Computed values

Task: estimate the SevenNet-l3i5 (machine-learned potential) result for HfZr2NbN4 (hafnium zirconium niobium nitride) (space group Pmmm, No. 47).
Answer: bulk modulus 258 GPa

Q: What does DFT (PBEsol) give for Ta4NbMo2 intermetallic (space group Cmmm, No. 65)?
A: The bulk modulus is 216 GPa.

Task: estimate the DFT (PBEsol) result for Ba3LaN4 (barium lanthanum nitride) (space group I4/mmm, No. 139).
Answer: bulk modulus 72 GPa

Q: What does DFT (PBEsol) give for NbVRe2 intermetallic (space group Fm-3m, No. 225)?
A: The bulk modulus is 291 GPa.